DFT results

crystal; space group; method; basal-plane resistivity due to electron-phonon scattering at room temperature [μΩ·cm]; e-ph resistivity at room temperature (I ∥ c) [μΩ·cm]; electron-phonon coupling parameter; electron MFP at room temperature [nm]; experiment
AuCu; I4₁/amd; DFT-PBEsol; 3.174; 2.605; 0.168; 29.59; AuCu (Fm-3m): resistivity 14 μΩ cm (atomically disordered)